According to r2SCAN, the (10-13) surface of MoIr3 (space group P63/mmc) has a vacuum work function of 4.89 eV. At the r2SCAN level, the (0001) Al1 Er1 Fe2 surface (space group P6_3/mmc) shows a vacuum work function of 3.18 eV. At the r2SCAN level, the (120) Hf1 N2 Zn1 surface (space group Pna2_1) shows a surface formation energy of 1.83 J m⁻². According to r2SCAN, the (10-11) surface of BaGa2O4 (space group P63) has a surface formation energy of 1.14 J m⁻². According to r2SCAN, the (331) Au1 Mg1 Sb1 surface (space group F-43m) has a surface formation energy of 0.71 J m⁻². According to r2SCAN+rVV10, In1 P1 Si1 (space group Imm2) has a net magnetic moment μ of 0.00 Bohr magnetons per atom. According to r2SCAN, O8 Sn1 Zr3 (space group P1) (temperature: 300) has a lattice contribution to the thermal conductivity at 300 K, maximized over direction (Boltzmann equation, r2SCAN functional) of 7.55 W m-1 K-1, an isotropic average of the lattice thermal conductivity tensor at 300 K without isotopic disorder (phonon Boltzmann equation, r2SCAN meta-GGA) of 6.82 W m-1 K-1, a 4-phonon to total scattering rate ratio for heat-carrying modes (phonon BTE, r2SCAN, 300 K) of 3.8 %, a phonon mean free path at 50% cumulative lattice thermal conductivity at 300 K (BTE, r2SCAN) of 34.7 nm, a lattice thermal conductivity along the a axis at 300 K from the Boltzmann transport equation with r2SCAN of 7.44 W m-1 K-1 and a r2SCAN lattice thermal conductivity κ_L in the b direction at 300 K from the phonon Boltzmann equation of 6.71 W m-1 K-1. According to HSE06, Al1 Ga1 Sb2 (space group P-4m2) has a formation energy of -0.27 eV per atom. At the r2SCAN level, Zn3InGaO6 (space group R3m) shows an electronic contribution to the dielectric constant from r2SCAN of 4.13. According to r2SCAN, N5 Sc8 (space group R-3m) has a formation energy of -1.65 eV per atom. According to r2SCAN+rVV10, Pb2IClF2 (space group P4/nmm) has a net magnetic moment μ of 0.00 Bohr magnetons per atom. At the harmonic phonons (r2SCAN+U, with PBEsol+U's Born charges) level, As2 Cu5 O10 (space group P-1) (element: Cu) shows an RMS displacement of Cu along one axis at 0 K (r2SCAN+U) of 0.0443 Å and an RMS displacement of Cu along one axis at 298 K (r2SCAN+U) of 0.094 Å. According to r2SCAN with independent particles and HSE06's gap, at 589 nm, Ge1 O4 Sn1 (space group I4_1md) has a birefringence at 589 nm (if below the direct band gap) of 0.072 and an index of refraction at λ = 589 nm (if hν is below the direct bandgap) of 1.98. According to Boltzmann equation in PET-OMat, on a structure that the potential relaxed and DFT didn't, Mn1 Nd1 O4 (space group I4_1/amd) (temperature: 300) (remark: without scattering by spins) has a directionally averaged lattice contribution to the thermal conductivity at 300 K (MLFF + BTE) of 6.79 W m-1 K-1, a MLIP-BTE lattice thermal conductivity κ_L in the best-conducting direction at 300 K of 9.27 W m-1 K-1, a lowest directional lattice thermal conductivity at 300 K from the Boltzmann transport equation with a machine-learning interatomic potential of 5.55 W m-1 K-1, a lattice thermal conductivity anisotropy ratio κ_max/κ_min at 300 K (BTE, machine-learned potential) of 1.67, an isotropic average of κ_l at 300 K in the absence of isotopic disorder (MLFF-based Boltzmann transport calculation) of 6.84 W m-1 K-1 and a BTE-calculated a-axis lattice thermal conductivity κ_L at T = 300 K using a machine learning potential (MLP) of 5.55 W m-1 K-1. In experiments on In1 Te1 (I4/mcm), the thermal conductivity is 0.5 W/(m K) (300 K, lattice part, approximate). At the Boltzmann equation in r2SCAN+rVV10 level, In1 Te1 (space group P6_3/mmc) shows an off-diagonal fraction κ_OD/κ_L at 300 K (BTE, r2SCAN) of 0.00 %, a r2SCAN Boltzmann-transport lattice thermal conductivity anisotropy (highest/lowest direction) at 300 K of 5.85, a lattice thermal conductivity along the least conductive direction at 300 K (BTE, r2SCAN) of 1.32 W m-1 K-1, a mean relative phonon linewidth at 300 K (BTE, r2SCAN) of 1.10 % and a BTE-calculated mean phonon thermal conductivity κ_ph at 300 K using the r²SCAN functional of 5.61 W m-1 K-1. According to r2SCAN+rVV10, Bi1 Li1 Sn1 Te3 (space group Imm2) has a bulk modulus K of 39 GPa. At the r2SCAN level, σ-Ta2Al (space group P4_2/mnm) shows a shear modulus of elasticity of 107 GPa and a Young's modulus of 269 GPa. According to anisotropic Eliashberg theory in PBEsol, with spin-orbit coupling, Os1 Ta2 W1 (space group Fm-3m) has an anisotropic Eliashberg T_c with SOC of 0.0 K. According to r2SCAN, the (11-24) surface of WCo3 (space group P-6m2) has a vacuum work function of 4.48 eV. At the HSE06 level, Al1 Cu1 Mg2 S4 (space group I-42m) (temperature: 300) shows a component of the lattice thermal conductivity tensor along c at 300 K (DFT-HSE06, BTE) of 5.57 W m-1 K-1. At the r2SCAN level, Dy4CoCu3 (space group Pmm2) shows a bulk modulus K of 71 GPa. According to r2SCAN, BaNdAl3O7 (space group Cmm2) has a percentage of the positive CTE contribution offset by negative-Grüneisen modes at 300 K (r2SCAN) of 0.00 %, a mean linear thermal expansion coefficient at 300 K within the full quasi-harmonic approximation (r2SCAN) of 6.2 10⁻⁶/K and an abs(mean α_L(300–1000 K) − 5 × 10⁻⁶/K) by r²SCAN of 2.33 10⁻⁶/K. Measurements on ZnTe (F-43m) find a band gap of 2.28 eV (cubic, 300 K, direct) and a density of 5.72 g/cm³ (cubic, 298 K). According to HSE06, ZnTe (space group F-43m) has a theoretical E_g^dir of 2.15 eV, a density ρ of 5.52 g cm⁻³ and an energy relative to competing phases of -417 meV/atom. According to r2SCAN, Mg3Nb6O11 (space group P-3m1) has a lattice thermal conductivity along the a axis at 300 K from the Boltzmann transport equation with r2SCAN of 19.30 W m-1 K-1, a r2SCAN lattice thermal conductivity κ_L in the b direction at 300 K from the phonon Boltzmann equation of 19.30 W m-1 K-1, a lattice thermal conductivity along the c axis at 300 K (BTE, r2SCAN) of 15.84 W m-1 K-1, a phonon mean free path at 50% cumulative lattice thermal conductivity at 300 K (BTE, r2SCAN) of 114.4 nm, an isotropic average of the lattice thermal conductivity tensor at 300 K without isotopic disorder (phonon Boltzmann equation, r2SCAN meta-GGA) of 18.37 W m-1 K-1 and a 4-phonon to total scattering rate ratio for heat-carrying modes (phonon BTE, r2SCAN, 300 K) of 1.9 %. At the HSE06 level, boron subarsenide (B6As) shows a lattice contribution to the thermal conductivity at 300 K, maximum over all directions (Boltzmann transport, HSE06) of 163.17 W m-1 K-1 and a relative increase in HSE06 κ_ph at T = 300 K with all elements monoisotopic of 8.3 %. According to G0W0 with spin-orbit coupling, Ge1 In1 Se3 (space group P-31m) has a theoretical energy gap of 1.57 eV. At the r2SCAN+U level, LiVF3 (space group R3c) shows a net magnetic moment μ of 0.60 Bohr magnetons per atom. At the r2SCAN level, As2 Ni5 O12 (space group C2/m) shows a formation energy of -1.15 eV per atom. According to r2SCAN, Ag2 Cd1 S2 Se2 Sn1 (space group C2) has a density ρ of 5.30 g cm⁻³, an energy relative to competing phases of 4 meV/atom and an energy of cohesion of 3.06 eV per atom. According to HSE06 with spin-orbit coupling, Ga1 Mg2 N4 Sb1 (space group Pc) (donors: 5, acceptors: 5, bias: 0.3) has a theoretical E_g^dir − E_g of 0.00 eV and an electron density-of-states effective mass on the n side of 0.25 m₀. According to r2SCAN, the (100) surface of Fe5Co (space group Cmmm) has a surface formation energy of 2.60 J m⁻². Measurements on VC (Fm-3m) find a density of 5.77 g/cm³ (specific gravity). At the r2SCAN level, rock-salt VC shows a density ρ of 5.84 g cm⁻³, an energy relative to competing phases of 75 meV/atom and a Fermi-level density of states of 0.54 per eV per atom.